[Cu(CHO2)(H2O)2] dissolved in water, distorted T-shaped, singlet, ligand bound by 1 carboxyl O; ligand, in any protonation state: formate by ωB97M-V/SMD//B3LYP-D4 with no outer waters => Wiberg bond index between Cu and the carboxyl O of the ligand 0.23, WBI_min(Cu–OH2) 0.06, WBI_max(Cu–OH₂) 0.17
[Cu(C3H6NO2)(H2O)4]⁺ in aqueous solution, octahedral, doublet, ligand bound by 1 amine N and 1 carboxyl O; ligand, in any protonation state: L-alaninate by ωB97M-V/SMD//B3LYP-D4 with no outer waters => Wiberg bond index between Cu and the carboxyl O of the ligand 0.24, ligand amine N–Cu Wiberg bond order 0.26, WBI_min(Cu–OH2) 0.06, WBI_max(Cu–OH₂) 0.15
[Cu(C2H4NO2)(OH)(H2O)2] dissolved in water, square pyramidal, doublet, ligand bound by 1 amine N and 1 carboxyl O; ligand, in any protonation state: glycinate by ωB97M-V/SMD//B3LYP-D4 with no outer waters => Wiberg bond index between Cu and the carboxyl O of the ligand 0.20, ligand amine N–Cu Wiberg bond order 0.24, Cu–OH Wiberg bond index 0.32, WBI_min(Cu–OH2) 0.05, WBI_max(Cu–OH₂) 0.14